Calculated properties

W$_{2}$Mo$_{2}$S$_{3}$Te$_{5}$ (space group Pm, no. 6) was studied in optB88-vdW, where its theoretical direct gap E$_{g}$,dir equals 0.741 eV.
GeSi4C5 (space group I-4m2) was studied in DFT (PBE), where its theoretical direct gap E$_{g}$,dir equals 1.584 eV.